Calculated properties

U$_{2}$N$_{2}$Se in P$\bar{3}$m1 | HSE03 | net magnetic moment μ 0.80 μ_B/atom
Sr$_{3}$V$_{2}$Se$_{7}$ in I4/mmm, at 3 GPa | r²SCAN | net magnetic moment μ 0.19 μ_B/atom